Calculated properties

We ran SCAN+rVV10 on Ga$_{9}$Ag$_{3}$Au$_{11}$InLa$_{6}$ (No. 21) and found that its near-Fermi-level density of states (DOS, window half-width ≈ 0.4 eV) is 0.497 states/eV per atom. When a neutral Si-on-Ru antisite in Zr3MoRu2Si3 (Cm) (27-atom cell) is calculated with optB86b-vdW, the near-Fermi-level density of states (DOS, window half-width ≈ 0.4 eV) is 0.415 states/eV per atom. When ZrCo$_{2}$Si$_{2}$ (No. 139) is calculated with DFT-LDA, the near-Fermi-level density of states (DOS, window half-width ≈ 0.4 eV) is 0.601 states/eV per atom. When a P dopant on a N site (site 2 of 4) in Ga$_{5}$N$_{4}$As (No. 160) (1/16 substitution) is calculated with r²SCAN, the near-Fermi-level density of states (DOS, window half-width ≈ 0.4 eV) is 0.069 states/eV per atom. We ran HSE on a Pd dopant on a Si site in C54 TiSi$_{2}$ (1/24 substitution) and found that its near-Fermi-level density of states (DOS, window half-width ≈ 0.4 eV) is 0.339 states/eV per atom. We ran r²SCAN on Al$_{5}$Fe$_{6}$Mn (No. 65) (remark: doubtful: it relaxed to a cell whose proportions differ from the given one's by over 8%) and found that its near-Fermi-level density of states (DOS, window half-width ≈ 0.4 eV) is 0.666 states/eV per atom, its spin polarization P close to the Fermi level is -40.52 % and its largest local spin magnetic moment μ$_{spin}$ is 3.336 Bohr magnetons. When Ag$_{3}$CdSc$_{8}$ (No. 12) is calculated with GGA-PBEsol, the near-Fermi-level density of states (DOS, window half-width ≈ 0.4 eV) is 1.471 states/eV per atom and the enthalpy of mixing ΔH$_{mix}$ from the I4/mmm end members Sc$_{2}$Cd and Sc$_{2}$Ag is 9.343 meV/atom. We ran MGGAC on a neutral Ti vacancy (site 3 of 3) in ZrTi3C2S2 (P3m1) (32-atom cell) and found that its near-Fermi-level density of states (DOS, window half-width ≈ 0.4 eV) is 0.319 states/eV per atom. We ran r²SCAN-L on a neutral missing Ti atom in NbTaTi$_{2}$C$_{4}$ (No. 139) (cell size N$_{atoms}$ = 32) and found that its near-Fermi-level density of states (DOS, window half-width ≈ 0.4 eV) is 0.277 states/eV per atom. We ran GGA-PBEsol on Sc$_{4}$PSeS$_{2}$ (No. 74) and found that its near-Fermi-level density of states (DOS, window half-width ≈ 0.4 eV) is 0.455 states/eV per atom. When ordered Cu$_{2}$Te$_{0.5}$Se$_{2.5}$ (No. 59) is calculated with GGA-PBEsol, the near-Fermi-level density of states (DOS, window half-width ≈ 0.4 eV) is 0.553 states/eV per atom. We ran r²SCAN+SOC on AlZr$_{2}$Si$_{2}$ (No. 2) and found that its near-Fermi-level density of states (DOS, window half-width ≈ 0.4 eV) is 0.418 states/eV per atom. We ran revTPSS on A15 Ta (remark: doubtful: the average over energy may be far from the value at the Fermi level itself, and can even change the other way) and found that its near-Fermi-level density of states (DOS, window half-width ≈ 0.4 eV) is 1.053 states/eV per atom. When Mn2AuC (R-3m) is calculated with r²SCAN+rVV10, the near-Fermi-level density of states (DOS, window half-width ≈ 0.4 eV) is 0.377 states/eV per atom, the spin polarization P close to the Fermi level is -46.10 % and the largest local spin magnetic moment μ$_{spin}$ is 2.811 Bohr magnetons. When Pb substituting for Ga (4-fold site) in Ba2Au4ZnGa3 (C222) (1 in 9) is calculated with r²SCAN, the near-Fermi-level density of states (DOS, window half-width ≈ 0.4 eV) is 0.476 states/eV per atom. We ran HSE on Pt substituting for Rh in Y2RhSi2 (C2/m) (1 in 6) and found that its near-Fermi-level density of states (DOS, window half-width ≈ 0.4 eV) is 0.422 states/eV per atom. When Co2Cu5 (R-3m) is calculated with r²SCAN, the near-Fermi-level density of states (DOS, window half-width ≈ 0.4 eV) is 0.446 states/eV per atom, the spin polarization P close to the Fermi level is -37.75 % and the largest local spin magnetic moment μ$_{spin}$ is 1.892 Bohr magnetons. When a neutral missing Hf atom in TiHfSi (No. 157) (cell size N$_{atoms}$ = 27) is calculated with HSEsol, the near-Fermi-level density of states (DOS, window half-width ≈ 0.4 eV) is 0.525 states/eV per atom. We ran GGA-PBEsol on a Si dopant on an Al site in β-Mn-type Al$_{2}$Mo$_{3}$C (1/8 substitution) and found that its near-Fermi-level density of states (DOS, window half-width ≈ 0.4 eV) is 0.624 states/eV per atom. When MgSr$_{3}$P (No. 221) is calculated with AM05, the near-Fermi-level density of states (DOS, window half-width ≈ 0.4 eV) is 0.894 states/eV per atom. When a Rh dopant on a Ni site in rhombohedral NiLaO$_{3}$ (12.5% Rh doping) is calculated with GGA-PBEsol, the near-Fermi-level density of states (DOS, window half-width ≈ 0.4 eV) is 0.419 states/eV per atom, the spin polarization P close to the Fermi level is -3.75 %, the M$_{tot}$ per cell is 1.143 Bohr magnetons and the largest local spin magnetic moment μ$_{spin}$ is 0.156 Bohr magnetons. When a Zn dopant on a Pt site in Ni$_{9}$Pd$_{2}$Pt (No. 123) (1/4 substitution) is calculated with r²SCAN+rVV10, the near-Fermi-level density of states (DOS, window half-width ≈ 0.4 eV) is 1.079 states/eV per atom, the spin polarization P close to the Fermi level is -72.50 %, the M$_{tot}$ per cell is 31.46 Bohr magnetons and the largest local spin magnetic moment μ$_{spin}$ is 0.873 Bohr magnetons. We ran r²SCAN on a neutral Pd vacancy (next to 12 Pd) in RhPd7 (Fm-3m) (32-atom cell) and found that its near-Fermi-level density of states (DOS, window half-width ≈ 0.4 eV) is 1.615 states/eV per atom. When an Ag dopant on a Mg site (8-fold site) in AuSc$_{5}$Mg$_{4}$ (No. 123) (1/16 substitution) is calculated with r²SCAN, the near-Fermi-level density of states (DOS, window half-width ≈ 0.4 eV) is 0.899 states/eV per atom. When a neutral In antisite on the Sb site in In$_{2}$B$_{2}$As$_{3}$Sb (No. 8) (cell size N$_{atoms}$ = 48) is calculated with r²SCAN, the near-Fermi-level density of states (DOS, window half-width ≈ 0.4 eV) is 0.128 states/eV per atom. When a neutral Y antisite on the Sn site in SnRh$_{2}$Y (No. 123) (cell size N$_{atoms}$ = 32) is calculated with GGA-PBEsol, the near-Fermi-level density of states (DOS, window half-width ≈ 0.4 eV) is 0.491 states/eV per atom. When Cd substituting for Au (next to 3 Au) in La2Au3Cu (Pmm2) (1 in 12) is calculated with HSE, the near-Fermi-level density of states (DOS, window half-width ≈ 0.4 eV) is 0.584 states/eV per atom. We ran optB86b-vdW on a neutral missing Mg atom in Bi$_{3}$Mg$_{4}$ (No. 220) (cell size N$_{atoms}$ = 28) and found that its near-Fermi-level density of states (DOS, window half-width ≈ 0.4 eV) is 0.572 states/eV per atom. We ran HSE on a W dopant on a Nb site in D022 Pd$_{3}$Nb (No. 139) (1/9 substitution) and found that its near-Fermi-level density of states (DOS, window half-width ≈ 0.4 eV) is 0.368 states/eV per atom. When Te substituting for I in ZrIBr2 (Ama2) (1 in 8) is calculated with HISS (remark: doubtful: the cells may differ in a second way, such as a distortion that only some of them made, so their differences needn't come from the stated change), the near-Fermi-level density of states (DOS, window half-width ≈ 0.4 eV) is 0.076 states/eV per atom. We ran DFT-LDA on MgV4AlC2 (P-6m2) and found that its near-Fermi-level density of states (DOS, window half-width ≈ 0.4 eV) is 0.631 states/eV per atom. We ran SCAN+rVV10 on a neutral Al antisite on the Si site in Al$_{3}$Ca$_{4}$Si (No. 25) (cell size N$_{atoms}$ = 32) and found that its near-Fermi-level density of states (DOS, window half-width ≈ 0.4 eV) is 0.575 states/eV per atom.